formula; space group; case; theory; remark; CBM depth below vacuum [eV]; experiment
silver diphosphide(0 0 1) surface; P2_1/c; d_slab = 14.2 Å; PBEsol; -; 4.99; -
anatase-type zirconium oxide(0 0 1) surface; -; d_slab = 10.8 Å; PBE; -; 2.78; ZrO2 (phase not stated): electron affinity = 2.4 eV
Mg3HgS2Se2(11-20) surface; P3m1; d_slab = 4.1 Å; r2SCAN+D3(BJ); -; 3.34; -
wurtzite zinc(II) sulfide(11-20) surface; P6_3mc; d_slab = 7.7 Å; LDA; -; 3.99; ZnS (zincblende, F-43m): electron affinity = 3.9 eV
Al2PAs(11-20) surface; R3m; d_slab = 7.9 Å; LDA; -; 4.40; -
WSSe; R3m; sheet, 2 layers; HSE06@PBE; doubtful; 4.26; -
InGaSSe; -; sheet; PBE; -; 4.34; -
sodium bismuth disulfide(11-20) surface; R-3m; d_slab = 8.1 Å; rSCAN; -; 2.85; -
gallium(II) selenide; -; 2D slab; PBE; -; 4.01; -
Bi3SbTe6; Cm; 2D slab, 2-layer slab; LDA; -; 4.72; -
In4Se2TeS; -; 2D slab; PBE; doubtful; 4.35; -
HfO2; P42/nmc; (100) surface, 3.6 Å film; HSE06@PBE; -; 1.62; HfO2 (phase not stated): electron affinity = 2.5 eV